Computed values

rutile TiO2 (space group P42/mnm), Mg on Ti's site, charge -1, spin 1/2, about Cs symmetry, nucleus: O with 3 Ti at 1.94 to 1.98 Å, 2.69 Å from the atom with the most spin, mean of 2 alike by DD-PBE0 on HSE06 geometries (remark: this charge is never the stable one) -> ¹⁷O isotropic hyperfine coupling constant -3.39 MHz, anisotropic part b of the ¹⁷O hyperfine interaction (A∥ = a_iso + 2b) -4.91 MHz, ¹⁷O quadrupolar coupling constant CQ 1.54 MHz, N↑ − N↓ in the atom's Voronoi cell 0.027 electrons
reaction Rh(EtCp)(cod)(g) + 81/2 O3(g) → Rh(s) + 15 CO2(g) + 81/2 O2(g) + 21/2 H2O(g), cod: 1,5-cyclooctadiene by rev-vdW-DF2 (remark: this method missed its lab check, putting depositions too far uphill) -> reaction energy without zero-point or thermal corrections -136.64 eV, ΔG_rxn (200 °C, each gas at 1 bar) -153.20 eV, ΔG_rxn (300 °C, each gas at 1 bar) -156.80 eV, ΔG_rxn (400 °C, each gas at 1 bar) -160.30 eV
one Sr atom on free-standing monolayer h-BN with a six-atom hole (one ring) whose 6 rim atoms each carry one H by HSE06+rVV10 on r²SCAN+rVV10 geometries (remark: the same calculation in r2SCAN+rVV10 missed its lab check) -> E_ads at the most favorable site, referenced to the isolated atom, positive for binding 0.23 eV, ETS (through-sheet penetration, free atom = 0) 1.60 eV, most favorable site energy, adatom on the perfect sheet as reference 0.01 eV, energy difference between the penetration transition state and an adatom on the pristine sheet, positive if the transition state is higher 1.83 eV
H-free amorphous silicon oxycarbide with 9 at.% C (Si42C10O64 model), one HF molecule by PBE0-D3(BJ) on r²SCAN+rVV10 geometries (remark: not checked against measurements; the glass is a bond-switching model; for the intact gas, which may also react with the glass) -> dissolution energy at the most favourable site (referenced to the free gas, negative for binding, 5-cell median) -0.44 eV
Pca2_1 Hf0.5Zr0.5O2 (001) slab in vacuum (3 cation layers), polar axis c, Hf and Zr in alternate planes, with 2 H2O taken up on each face and 1 × (H⁺ taken off on the positive face and H⁺ added on the negative face) per 26 Å² cell by r²SCAN+rVV10 (remark: not checked against measurements) -> diagonal component of the surface stress tensor along the 5.04 Å cell edge (tension positive) -0.09 N/m, surface stress perpendicular to the 5.04 Å cell edge (tensile positive) -1.30 N/m, absolute shear surface stress along the 5.04 Å lattice vector 1.02 N/m
HCOOH/Co(0001) by optB88-vdW//rev-vdW-DF2 (remark: the same calculation in rev-vdW-DF2 missed its lab check) -> adsorbate binding energy (negative = attractive) -0.69 eV, formation energy taking H2O(g), CH4(g) and H2(g) as reference states 1.22 eV
amorphous Al2O3 with 7.2×10¹⁴ F atoms/cm², reaction AlBr2* + F* + HBr(g) → AlBr3* + HF(g) at a top Al atom (originally bonded to 2 O and 2 F), 1.11 nm² cell by HSE06-D3(BJ)//r²SCAN+rVV10 (remark: not checked against measurements; a state may be metastable; one patch of a glass that a learned potential made; the surface is metastable, as it has a lower form) -> ligand uptake energy (negative = exothermic) 1.29 eV
VO3(OH)²⁻ (aq), tetrahedral, singlet by B3LYP-D4/C-PCM with no outer waters -> O–H bond length for the most positively charged H 0.969 Å, ZPVE 55.3 kJ mol⁻¹, CN of V 4
W(110) with adsorbed HfF4 and no other surface species or termination layer, coverage 0.88 per nm², intact by r²SCAN+rVV10 -> Q_Bader(adsorbate), net -0.66 e, adsorbate-induced work function change 0.12 eV
W(OH)(ads) → WO(ads) + H(ads) on Si-terminated tetragonal WSi2(112) by harmonic transition-state theory on RPBE//rev-vdW-DF2 (remark: the barrier may be too low, as DFT didn't follow the whole path) -> log₁₀ of the forward rate constant kf (s⁻¹) at 200 °C 0.5, log₁₀ of the forward rate constant kf (s⁻¹) at 300 °C 2.6, log₁₀ of the forward rate constant kf (s⁻¹) at 400 °C 4.0, 300 °C reverse rate constant per site at unit coverages, log10(k/s⁻¹) -1.8
gaseous AlHMe2, name: hydridodimethylaluminium (DMAH) by r²SCAN-D4//ωB97X-D3(BJ) (remark: not checked against measurements; the ion is at best metastable) -> EA (adiabatic) 0.17 eV, vertical photodetachment energy of the anion 0.82 eV
Al2 Au1 (space group Fm-3m, No. 225), Cl_i center by PBEsol + defect scattering theory (remark: not checked against measurements; a host atom left its site as it relaxed; spin-orbit coupling would change it) -> dilute-limit defect resistivity per at.% 14.3 μΩ cm per at.%
Cu/Cu(111), single adatom at an A-type step with alternating Cu and Ni edge atoms by transition-state theory on PBEsol with r²SCAN+rVV10's prefactor (remark: the same calculation in r2SCAN+rVV10 missed its lab check on barriers; the added element's arrangement is assumed; the prefactor is assumed, and may be tenfold off) -> rate constant k(25 °C) per path for descent of the step by the exchange mechanism 16000 s⁻¹, rate constant k(100 °C) per path for descent of the step by the exchange mechanism 690000 s⁻¹, rate constant k(250 °C) per path for descent of the step by the exchange mechanism 4.9e+07 s⁻¹, rate constant k(400 °C) per path for descent of the step by the exchange mechanism 5.2e+08 s⁻¹
RuAl(100) slab with one Ge atom substituted at the Ru site 4.3 Å below its Al-terminated surface by r²SCAN+rVV10 on rescaled rev-vdW-DF2 geometries (remark: the same calculation in rev-vdW-DF2 missed its lab check on pure metals) -> energy to replace one ruthenium atom with germanium using the elemental solids as reservoirs 0.80 eV
C (space group Fd-3m), N on C's site at the 30° Shockley partial, Burgers vector 1/6⟨112⟩, line along ⟨110⟩, glide plane (111), core structure: glide set, with its core atoms paired along the line, one defect per 10.1 Å of line by dielectric-dependent r²SCAN hybrid on r²SCAN geometries (remark: the same calculation in r2SCAN missed its lab check in Si) -> binding energy to the dislocation (positive = attractive) for a mid-gap Fermi level, charge state 0 at the core and +1 in the bulk 2.38 eV
Ni3 Si1 (space group Pm-3m, No. 221), N bound to the Si vacancy, N next to 1 Si and 4 Ni by r²SCAN (remark: rough, from a coarse k-mesh) -> trace of the relaxation volume tensor 4.9 Å³
subsurface interstitial H under the Si-terminated C54-TiSi2(111) surface, axes a < b < c, the most weakly bound atom of an adsorbed layer of 10.3 H atoms/nm² (7 per cell), with the others left on the surface, most stable site 2.15 to 4.3 Å deep by rev-vdW-DF2 (remark: the clean surface is partly reconstructed; the layer reconstructs the surface, and other reconstructions may be lower) -> magnitude of the largest host-atom displacement from all H in the simulation cell 1.15 Å, substrate deformation energy per supercell caused by all its H atoms 1.43 eV
β-Si3N4(0001) with 6.0 NH2 and 6.0 NH per nm², reaction N-SiH(NMe2)2* + H → N-SiH(NMe2)* + HNMe2 (ligand's removal by a hydrogen atom; following N-H* + SiH(NMe2)3 → N-SiH(NMe2)2* + HNMe2; the grafted Si is bonded to one NH of the surface), 1.50 nm² cell by RPBE//r²SCAN+rVV10 (remark: not checked against measurements; the saddle covers only part of the step) -> activation energy from the adsorbed state 0.14 eV, transition-state energy relative to the separated reactants 0.20 eV, reverse activation energy from the adsorbed products 0.17 eV, overall energy barrier including desorption (largest rise from any state to a later one) 0.20 eV
monoclinic Ga2O3, Li_Ga center, tetrahedral Ga site, charge -2 by HSE06 -> Li–O distance to the 2 nearest O neighbors 1.88 Å, stretching force constant between lithium and each of its 2 nearest oxygen atoms 2.9 eV/Å², Li–O distance (3rd nearest O atom) 1.91 Å, Li–O stretching force constant for the 3rd nearest O atom 2.4 eV/Å², distance between Li and its 4th closest O neighbour 1.97 Å, Li–O stretching force constant for the 4th nearest O atom 1.3 eV/Å²
reaction Mo(PhEt)* + O* → Mo* + cyclo[C(CH2CH3)CHCH(O)CHCHCH]* on Mo(111), PhEt: ethylbenzene by harmonic transition-state theory on optB88-vdW//rev-vdW-DF2 (remark: the same calculation in rev-vdW-DF2 missed its lab check on barriers; the saddle is only one stage's, and another may be higher; DFT didn't follow the whole path; an earlier saddle may be higher) -> log10 of the forward rate constant in site⁻¹ s⁻¹ at 200 °C and unit coverages -11.9, log10 of the forward rate constant in site⁻¹ s⁻¹ at 300 °C and unit coverages -7.6, log10 of the forward rate constant in site⁻¹ s⁻¹ at 400 °C and unit coverages -4.6, 300 °C reverse rate constant per site at unit coverages, log10(k/s⁻¹) 7.9
SiHI3 adsorbed on Si-terminated ZrSi2(021) (axes c < a < b) by rev-vdW-DF2 (remark: some starts fell apart, so it may be short-lived) -> smallest bond length between I of the adsorbate and Zr of the surface 3.22 Å, longest I–Si bond in the adsorbed species 2.52 Å, Si–H bond length in the adsorbate 1.49 Å
a-HfSiO4, one He atom, at one cell's bottleneck, in a ring of 2 Hf, 3 Si and 5 O atoms, centred 2.28 Å from the nearest atom of the undisturbed glass, closest contact He to O 2.39 Å by r²SCAN+rVV10 (remark: not checked against measurements; a learned potential made the glass) -> Ea for permeation (highest transition state on the easiest route through the glass vs. the free gas) 0.23 eV, diffusion energy barrier ΔE_diff (top of the easiest pathway through the glass, with the lowest-energy site as zero) 0.28 eV, zero-point contribution to the permeation barrier 0.05 eV
OH-terminated amorphous Ta2O5 (4.7 OH nm⁻²), reaction [C4H9S]* + MoO2Cl2 → Cl* + [C4H9S]MoO2Cl at a full inhibitor layer of butanethiol (bound by BuSH + OH* → C4H9S* + H2O; 3.1 per nm²), 1.27 nm² cell, gas at 10 Pa by transition-state theory on optB88-vdW//r²SCAN+rVV10 (remark: not checked against measurements; an unconfirmed saddle; one patch of a glass that a learned potential made; the slab has a lower form; with estimated vibrations) -> Arrhenius activation energy of the reaction from the adsorbed state at 400 °C 0.49 eV, log10 of the rate constant from the adsorbed state in s⁻¹ at 400 °C 9.6, log10(k_rev/s⁻¹) at 400 °C 7.2, decadic logarithm of the reaction probability per incident molecule at 400 °C -2.5
isolated neutral Zn–Cd atom pair, lowest electronic state found, relative to the separate atoms by scalar-relativistic ωB97M-V (remark: not checked against measurements; the basis may hold a barely bound electron too tightly) -> energy relative to the separated atoms at R = 0.3 Å 8968.1 eV